First-principles data

Within HSE, C on B's site next to S on N's site in BN [F-43m] (charge +1, spin 1/2, about C3v symmetry) is found to have a net spin magnetization summed over all B sites of 0.19 electrons, a net spin magnetization summed over all C sites of 0.49 electrons, a net spin magnetization summed over all N sites of 0.12 electrons and a net spin magnetization summed over all S sites of 0.19 electrons. Na replacing Mg complexed with B replacing Mg (Na_Mg–B_Mg) in MgO (charge +1, spin 1/2, about C1 symmetry) was studied in PBEsol on HSE06 geometries, where its net spin magnetization summed over all B sites equals 0.00 electrons, its net spin magnetization summed over all Mg sites equals -0.01 electrons, its net spin magnetization summed over all Na sites equals 0.00 electrons and its net spin magnetization summed over all O sites equals 1.01 electrons. P replacing Si complexed with B replacing C (P_Si–B_C) in 4H-SiC [P63mc] (4H polytype, charge +1, spin 1/2, on the quasi-cubic site of C and the quasi-cubic site of Si, about C1 symmetry) was studied in PBEsol on HSE06 geometries, where its net spin magnetization summed over all B sites equals 0.21 electrons, its net spin magnetization summed over all C sites equals 0.62 electrons, its net spin magnetization summed over all P sites equals 0.01 electrons and its net spin magnetization summed over all Si sites equals 0.16 electrons.